Calculated properties

LAK on r2SCAN geometries predicts that a Ga atom (bonded to 4 O; 3.68 Å from the defect) at an O vacancy (charge 0; the missing O was bonded to 3 Ga; nearest metals Ga at 1.5 Å, Ga at 1.5 Å, Ga at 3.4 Å, Ga at 3.7 Å and Ga at 3.7 Å) in non-crystalline In-Ga oxide of metal composition In:Ga = 1:5 (remark: such values missed their lab check; a learned potential made the glass; includes a lasting rearrangement of the glass) has a ⁷¹Ga quadrupolar coupling constant C_Q of 30.6 MHz.

ωB97M-V/SMD//B3LYP-D4 gives the fifth transition state in the aqueous cleavage of the Si-N bond of Si(NH2)F2-N(SiH3)2 (a cluster model of silicon nitride) by F⁻ with NH4⁺ (3 further explicit waters, etchant at 1 mol/L, its parts already together, associative path; at this point: Si-N breaks) a Si-N Wiberg bond order (bond to the leaving group) of 0.12, a q_IAO(central Si) of 1.97 e and a leaving N atom charge (IAO) of -1.15 e.

PBEsol at r2SCAN's lattice gives a complex of a C dopant on a P site and a C dopant on a P site in ZB InP (charge +2, Cs symmetry, local vibrational mode: the 2nd highest of 5, in a phonon gap) (remark: its lab check passed, but had no case like this) a vibrational wavenumber in the harmonic approximation using a cell with 64 sites and a single k point of 249 cm-1.

HSE06 ΔSCF on r2SCAN+rVV10 geometries gives a surface Zr atom (bonded to 6 O, and to Cl of the adsorbate; 1.2 Å below the adsorbate-free surface's top heavy atom) beside intact adsorbed TaCl5 on hydroxylated monoclinic ZrO2(-111), with 4.5 bridging OH per nm² (coverage 0.75 per nm²) (remark: its lab check passed, but had no case like this; a bond of the surface opens; less sure for a transition metal in a compound) a ΔE_B(Zr 3d5/2) relative to the substrate line of 0.55 eV.

LAK on r2SCAN geometries gives a Zn atom (bonded to 4 O at 1.96 to 2.03 Å) in non-crystalline In-Zn oxide of metal composition In:Zn = 1:2 (quenched structure 5, no defects) (remark: such values missed their lab check; a learned potential made the glass) a C_Q(⁶⁷Zn) of 21.4 MHz.

r2SCAN predicts that O_i near the interfaces of Hf0.5Zr0.5O2 with a SiO2 interlayer on Si(001) (3.2 Å into the amorphous Hf0.5Zr0.5O2 from interface 3, the second interface of SiO2 with Hf0.5Zr0.5O2, bonded to 1 Hf + 2 Zr at charge -2) (remark: one site in one model; shallow levels aren't counted) has a charge state stable for all Fermi levels in the Si band gap of -2 e.

r2SCAN+rVV10//rev-vdW-DF2 gives the splitting of surface-bound CH2CCHCCH2 into surface-bound CH2CCHCCH and one hydrogen adatom on the nickel/silicon-terminated (010) face of NiSi (b the shortest axis, c the longest) (remark: the same calculation in rev-vdW-DF2 missed its lab check; the barrier may be too low, as DFT didn't follow the whole path) an activation energy from the adsorbed reactant of 1.29 eV.

r2SCAN gives F-43m GaSb containing 5.5×10²⁰ cm⁻³ of Y_Ga defects (3.12% of Ga sites) (neutral dopant in a periodic supercell, lattice parameters fixed at undoped r2SCAN+rVV10 values, 3m site symmetry) (remark: another form is close in energy, and other methods may prefer it) an average linear lattice strain if the cell were allowed to relax of 0.162 % and a linear lattice strain per unit dopant concentration of 2.95 Å^3.

HISS predicts that H in an interstitial position in sphalerite (ZnS) (net magnetization 0 μB (q = +1), 1 μB (q = 0)) (remark: a lower electronic state was found; one charge is never the lowest (negative U); from an extrapolated curve; such values missed their lab check) has a relaxation energy in charge state 0, from the equilibrium geometry of charge state +1 of 1.56 eV.

LDA + Kubo-Greenwood on PBEsol geometries gives Ta72Si18C10 in the amorphous state (melt-quenched, frozen ions) (remark: the same calculation in r2SCAN missed its lab check on glasses; a learned potential made the glass) a residual (temperature-independent) part of the resistivity of 168 uOhm cm.

HSE06 on r2SCAN geometries predicts that an extra Sn atom in amorphous SiBCN with 8% H (charge 0, mean over cells) (remark: not checked against measurements; the glass is a bond-switching model; the guest binds to a flaw of the glass in some cells; the glass settles at the lowest site, which raises the barrier; a lower path may be missing) has a diffusion barrier for 10 Å of travel starting at the global-minimum site of 1.86 eV.

transition-state theory on rev-vdW-DF2//r2SCAN+rVV10 gives the reaction SiH2Cl2 → SiH2Cl* + Cl* (dissociative adsorption) on bare Al(111) (1.10 nm² cell) (remark: r2SCAN+rVV10 missed its lab check on barriers; a higher saddle may lie on the way; a lower path may exist) a log10 of the rate coefficient in s⁻¹ for crossing the barrier out of the adsorbed state at 300 °C of 2.8 and a log10 of the rate coefficient in s⁻¹ for crossing the barrier out of the adsorbed state at 400 °C of 4.3.

r2SCAN+rVV10 gives the reaction Al* + 3 F* + 2 HI(g) → Al vacancy + AlFI2(g) + 2 HF(g) at a top Al atom (originally bonded to 6 F) on six-coordinate site of α-AlF3(01-12) (1.92 nm² supercell) (remark: this method missed its lab check on which materials etch) an overall reaction energy per removed atom of 6.40 eV.

optB88-vdW//rev-vdW-DF2 predicts that the reaction MoCp2Cl2* → Mo(cyclo[CCHCHCHCH])CpCl2* + H* on Mo(110) precovered with 5.7 CH3 per nm² (supercell area of 1.75 nm²) (remark: the same calculation in rev-vdW-DF2 missed its lab check on clean surfaces' barriers) has a change in apparent activation energy relative to the clean surface, both measured from the gas phase of 1.41 eV.

r2SCAN predicts that 2H-CdSe (P6₃mc) with In substituting for 1.39% of the Cd, 2.4×10²⁰ cm⁻³ (periodic neutral dopants, pristine r2SCAN+rVV10 cell) (remark: not checked against measurements) has a spin-orbit correction to the Fermi energy measured from the conduction band minimum of the undoped host with rigid bands at the same electron density of 0.003 eV.

LAK with a full core hole on r2SCAN geometries predicts that an O atom (neighbours Zn at 1.96 Å (which has 4 O), Zn at 2.03 Å (4 O), Zn at 2.03 Å (4 O), In at 2.16 Å (5 O)) in non-crystalline In-Zn oxide of metal composition In:Zn = 1:5 (defect-free, quenched sample 6, rearranged to a lower-energy structure, broadened by 1 eV, energy axis aligned to the experimental ZnO peak) (remark: not checked against measurements; a learned potential made the glass) has an O K-edge absorption intensity at the top of peak 1 of 4 (as a cross section) of 1.05 Mb, an O K-edge absorption cross section at the 2nd of 4 peaks of 0.71 Mb, an O K-edge absorption cross section at the 3rd of 4 peaks of 0.65 Mb and a peak absorption cross section σ_peak at the oxygen K edge (4th peak out of 4) of 0.48 Mb.

DD-r2SCAN predicts that a complex of a P dopant on a Si site and a F dopant on an O site in sinoite (Si2N2O) (global-minimum configuration found for each charge state) (remark: not checked against measurements) has a relaxation volume of the defect with charge +1, electron chemical potential at the VBM of 2.9 Å^3 and a V_rel (q = +1, E_F = CBM) of 13.1 Å^3.

DD-PBE0 on HSE06 geometries gives a complex of a Zr dopant on a Si site and a S dopant on an O site in α-quartz SiO2 (charge +3, spin 1/2, about C1 symmetry, nucleus: Si with 3 O at 1.59 Å and 1 S at 2.34 Å, 2.34 Å from the atom with the most spin) (remark: the isotropic part lacks core polarization) a ²⁹Si Fermi contact term of 20.9 MHz and a ²⁹Si anisotropic HFCC A_aniso (A∥ = A_iso + 2A_aniso) of 0.82 MHz.

HSE06 gives N in an interstitial position in galena (PbS) a N–S nearest-neighbour bond length for charge +1 of 1.57 Å, a N–S nearest-neighbour bond length for charge 0 of 1.63 Å and a N–S nearest-neighbour bond length for charge -1 of 1.69 Å.

optB86b-vdW predicts that a bilayer of ZrSSe (S-Zr-Se from the bottom) on HfSe2 sliding from AbC AcB to AbC BaC stacking (sites lettered from the bottom, anions in capitals, strained to a common lattice) (remark: not checked against measurements) has a lattice constant of 3.718 Å, a change in the electrostatic potential offset (upper vacuum plateau minus lower) of -96.7 mV and a reversible 2D polarisation P_⊥ (half the absolute change in perpendicular dipole moment per unit area) of 0.428 pC/m.

HSE06 ΔSCF on r2SCAN+rVV10 geometries predicts that a C atom (bonded to 3 H and C; one of 4 alike) of intact adsorbed Hf(NEtMe)4 on Si(100)(2×1) with 0.5 ML OH and 0.5 ML H paired on each dimer, with OH confined to one side of the row (adsorbed at an areal density of 0.42/nm²) (remark: its lab check passed, but had no case like this; the surface is metastable, as it has a lower form; at best metastable, as a reacted form is lower) has an E_B(C 1s) (adsorbate-free surface E_vac = 0, calibrated to one experimental line) of 289.47 eV.

RPBE//r2SCAN+rVV10 predicts that initially unpassivated, dimerized germanium (100) in the buckled p(2×2) structure, after adsorbing 7.8 iodine atoms per nm² (1.28 nm² supercell) (remark: a rebuilt layer, which a real surface needn't reach; r2SCAN+rVV10 missed its lab check on level shifts) has a shift of the vacuum level from the unmodified surface, relative to the potential deep in the slab of 0.90 eV.

rev-vdW-DF2 predicts that the elementary step Al(CH3)3Cl* + * → Al(CH3)2Cl* + CH3* on Rh(100) (remark: further bonds break past the saddle) has a length of the breaking Al-C bond in the transition state of 3.08 Å, a magnitude of the TS imaginary frequency with the slab atoms held fixed of 89 cm-1, a net Bader charge of the adsorbate at the transition state of -0.13 e and a ZPE(TS) − ZPE(reactant state) of -0.03 eV.

r2SCAN predicts that Ca-doped polar orthorhombic ZrO2 (Pca2₁) with Ca on 6.25% of cation sites and charge-compensating vacancies on 3.12% of O sites ((001) layer under equibiaxial strain of +2%, one Zr30Ca2O62 special quasi-random cell, domain-wall-free switching through Pbcm with oxygen displaced across the cation layers) (remark: the same calculation in r2SCAN+rVV10 missed its lab check; the polar phase is strongly distorted; real films switch at far lower fields) has a homogeneous-switching coercive field from the path's steepest slope, forward of 16.2 MV/cm and an intrinsic coercive field from the maximum slope of the switching path, backward of 17.8 MV/cm.